Calculated properties

formula, system, theory, remark, shortest O(adsorbate)-Al(surface) bond length [Å], largest Δr(Si–O) upon adsorption [Å], largest Δr(Si–C) upon adsorption [Å]
SiMe3(OH) adsorbed on bare α-Al2O3(0001), "undissociated, 0.73 molecules/nm²", r²SCAN+rVV10, "at best metastable, as a reacted form is lower in r2SCAN+rVV10", 1.88, 0.074, -0.019